Simulation summary

Sc7ZrN8 (space group Fm-3m, no. 225) by MACE-MPA-0 (machine-learned potential) => isotropic shear modulus μ (Hill approximation) 167.6 GPa, isotropic Young's modulus in the Voigt–Reuss–Hill (VRH) scheme 394.0 GPa, stiffness matrix element C11 404.2 GPa, stiffness matrix element C12 101.5 GPa, stiffness matrix element C44 179.4 GPa, max. Γ phonon freq. (computed cell) 642.8 cm⁻¹
Cu3Au-type Rh3Hf by r²SCAN => density of states N(E) averaged over approximately EF ± 0.4 eV 0.798 states/eV per atom
(110)-oriented Si2N2O surface (space group Cmc2_1, no. 36), thickness t = 18.9 Å by RPBE => ionisation energy 6.59 eV
GeSi3 (space group P3m1), (11-20) surface, 7.8 Å film, hydrogen-capped by PBE0@PBE => calculated minimum direct band gap 3.416 eV
(100)-oriented GeSiO4 surface (space group Pmn2_1, no. 31), thickness t = 7.0 Å by HSE06@PBE => calculated minimum direct band gap 2.921 eV
NbWCN (space group Pmm2) by GGA-PBE => unit cell dimension a 2.864 Å, unit cell dimension b 2.947 Å, lattice parameter c 5.120 Å
ZrSe3 (space group P2_1/m, no. 11), neutral vacant Zr site (Va_Zr), supercell size: 32 atoms, chemical potential limit: Zr-rich by PBE+D3(BJ) => defect formation enthalpy ΔHf 6.66 eV
Ti2SiGe (space group C2/m), As substituting for Si, 25% As by r²SCAN => unit cell dimension a 5.926 Å, unit cell dimension b 7.363 Å, lattice parameter c 2.949 Å, average nearest-neighbor distance at the 12-coordinate dopant site 2.890 Å, relative change in volume per atom 2.369 %